First-principles data

Calculations on an O atom (bonded to H and C, and to Hf of the surface) of intact adsorbed HCOOH on bare monoclinic HfO2(-111) (coverage 0.76 per nm²) with r2SCAN on r2SCAN+rVV10 geometries (remark: at best metastable, as a reacted form is lower) yield a Bader charge of O (ground state) of -1.16 e, a Bader charge of O (with the core hole, counting its charge) of -0.80 e and an adsorbate's gain of Bader electrons with the core hole (which overstates the charge transfer) of 0.27.
Calculations on an O atom (bonded to Mo; one of 2 alike) of intact adsorbed MoO2Cl2 on NH₂- and H-passivated Si(100)-2×1 (one of each per dimer, NH₂ lining one side of the row and H the other) (at a coverage of 0.85/nm²) with r2SCAN on r2SCAN+rVV10 geometries (remark: at best metastable, as a reacted form is lower; less sure, as electrons probably drifted into a level that the hole pulls down) yield a Bader charge of O (with the core hole, counting its charge) of -0.57 e and an adsorbate's gain of Bader electrons with the core hole (which overstates the charge transfer) of 0.23.
Calculations on Ga_Zn–Mg_Zn in OZn (in the q = +1 charge state) with DFT-r2SCAN yield a Bader charge of O (one atom 4.6 Å from the defect's centre) of -1.27 e and a Bader charge of Zn (mean over 2 atoms 4.6 Å from the defect's centre) of 1.27 e.
With r2SCAN on r2SCAN+rVV10 geometries, we obtain for a surface O atom (bonded to 3 Al, and to Ti of the adsorbate; 0.1 Å below the adsorbate-free surface's top heavy atom; O-Al 1.82 to 2.07 Å, O-adsorbate Ti 1.96 Å; one of 2 alike) beside intact adsorbed TiCl4 on clean (0001) face of Al₂O₃ in the alpha phase (at a coverage of 0.73/nm²) (remark: partly dissociated, with a bond stretched by over 18%) a Bader charge of O (ground state) of -1.50 e, a Bader charge of O (with the core hole, counting its charge) of -0.92 e and a range of the initial-state O 1s shifts over the like atoms (highest less lowest) of 0.10 eV.
With r2SCAN on r2SCAN+rVV10 geometries, we obtain for an O atom (in C3H9O3Si; bonded to O and Si; accepting an H bond from O) of the adsorbed product of the step O-SiMe3* + O3 → O-SiMe2(OOOMe)* (earlier: SiMe3(NMe2) binds at O-H and loses NMe2 as HNMe2) on (101) surface of α-cristobalite SiO₂ with a single-silanol density of 4.9 nm⁻² (at a coverage of 0.61/nm²) (remark: the product may have lower forms; less sure, as electrons probably drifted into a level that the hole pulls down) a Bader charge of O (with the core hole, counting its charge) of -0.46 e and an adsorbate's gain of Bader electrons with the core hole (which overstates the charge transfer) of 0.11.
With DFT-r2SCAN, we obtain for N_O–Hᵢ in MgO (in the q = 0 charge state) a Bader charge of O (mean over 3 atoms 4.0 Å from the defect's centre) of -1.67 e.
With DFT-r2SCAN, we obtain for interstitial Ga in InGaZnO4 in P2/m (Ga and Zn ordered in rows, charge +1, on the In site with 6 O at 2.15 to 2.21 Å, atom: O with 2 Ga at 2.01 Å, 1 In at 2.10 Å and 2 Zn at 2.20 to 2.45 Å, 2.1 Å from the defect) (remark: metastable, as the same atoms form a lower defect) a Bader charge of O (ground state) of -1.32 e and a change in the Bader charge of O (from the perfect crystal) of -0.02 e.
Calculations on an O atom (in C5O5W; bonded to C; one of 5 alike) of reacted W(CO)6 (split into C5O5W (on Cu) and CO (on Cu)) on bare Cu(111) (coverage 1.14 per nm²) with r2SCAN on r2SCAN+rVV10 geometries (remark: other products may be lower; a charge-transfer final state, so the main line may lie higher) yield a Bader charge of O (with the core hole, counting its charge) of -0.71 e and an adsorbate's gain of Bader electrons with the core hole (which overstates the charge transfer) of 0.80.
Calculations on a surface O atom (bonded to 3 Ti; 1.1 Å below the surface's top heavy atom; one of 12 alike) of bare rutile TiO2(110) with r2SCAN on r2SCAN+rVV10 geometries yield a Bader charge of O (ground state) of -1.19 e and a Bader charge of O (with the core hole, counting its charge) of -0.76 e.
Calculations on a surface O atom (bonded to Al, and to Hf of the adsorbate; level with the adsorbate-free surface's top heavy atom) beside the adsorbed product of the step O-H* + HfCl4 → O-HfCl3* + HCl on AlN(101̄0) with 1 ML of OH on Al and 1 ML of H on N (1 ML = one per top-layer atom of that element) (at a coverage of 1.08/nm²) with r2SCAN on r2SCAN+rVV10 geometries (remark: the surface is metastable, as it has a lower form; the product may have lower forms) yield a Bader charge of O (ground state) of -1.39 e and a Bader charge of O (with the core hole, counting its charge) of -0.81 e.
With DFT-r2SCAN, we obtain for Al_Ga–Va_Ga in beta-Ga₂O₃ in #12 (charge state -3, at the Ga site coordinated by 4 O at 1.84–1.87 Å) a Bader charge of O (mean over 6 atoms 1.9 Å from the defect's centre) of -1.38 e, a Bader charge of Ga (mean over 4 atoms 2.8 Å from the defect's centre) of 1.96 e, a Bader charge of Ga (mean over 3 atoms 3.4 Å from the defect's centre) of 1.90 e and a Bader charge of O (mean over 2 atoms 3.8 Å from the defect's centre) of -1.27 e.
With r2SCAN on r2SCAN+rVV10 geometries, we obtain for an O atom (bonded to C, and to Ir of the surface) of intact adsorbed CF3COOH on Ir(111) with a quarter monolayer of O adsorbed at fcc hollows in a (2×2) pattern (at a coverage of 0.98/nm²) (remark: at best metastable, as a reacted form is lower; a bond of the surface opens) a Bader charge of O (ground state) of -1.07 e, a Bader charge of O (with the core hole, counting its charge) of -0.69 e and an adsorbate's gain of Bader electrons with the core hole (which overstates the charge transfer) of 0.58.
Calculations on Au_Hf in ordered Hf₀.₅Zr₀.₅O₂ in #7 (polar orthorhombic phase, Hf and Zr in alternate (001) planes, charge -3, atom: O with 2 Zr at 2.05 to 2.17 Å and 1 Hf at 2.07 Å, 2.4 Å from the defect) with DFT-r2SCAN yield a Bader charge of O (ground state) of -1.30 e and a change in the Bader charge of O (from the perfect crystal) of 0.04 e.
With r2SCAN on r2SCAN+rVV10 geometries, we obtain for a surface O atom (bonded to O and 3 Zr; 2.5 Å below the adsorbate-free surface's top heavy atom; O-O 1.48 Å, O-Zr 2.21 to 2.28 Å) beside reacted F2 (split into 2 × F (on Zr)) on bare monoclinic ZrO2(-111) (coverage 0.75 per nm²) (remark: other products may be lower; less sure, as electrons probably drifted into a level that the hole pulls down) a Bader charge of O (with the core hole, counting its charge) of -0.46 e.
With r2SCAN on r2SCAN+rVV10 geometries, we obtain for a surface O atom (bonded to 3 Ru, and to Mo of the adsorbate; level with the adsorbate-free surface's top heavy atom) beside intact adsorbed MoOCl4 on (2×2)-O/Ru(0001) (0.25 ML, hcp hollow) (at a coverage of 0.99/nm²) (remark: at best metastable, as a reacted form is lower) a Bader charge of O (ground state) of -0.97 e and a Bader charge of O (with the core hole, counting its charge) of -0.70 e.
With DFT-r2SCAN, we obtain for N_O–Va_In in bixbyite In₂O₃ in #206 (charge state +2, at the In site coordinated by 6 O at 2.13–2.23 Å) a Bader charge of O (one atom 3.4 Å from the defect's centre) of -1.26 e, a Bader charge of O (one atom 3.6 Å from the defect's centre) of -1.26 e, a Bader charge of In (one atom 3.6 Å from the defect's centre) of 1.92 e, a Bader charge of In (one atom 3.7 Å from the defect's centre) of 1.91 e, a Bader charge of O (one atom 3.9 Å from the defect's centre) of -1.28 e and a Bader charge of O (one atom 4.6 Å from the defect's centre) of -1.27 e.
Calculations on an O atom (bonded to C, and to W of the surface; accepting an H bond from O) of intact adsorbed acetylacetone (enol) on W(110) (clean surface) (at a coverage of 0.88/nm²) with r2SCAN on r2SCAN+rVV10 geometries yield a Bader charge of O (ground state) of -1.16 e, a Bader charge of O (with the core hole, counting its charge) of -0.74 e and an adsorbate's gain of Bader electrons with the core hole (which overstates the charge transfer) of 0.69.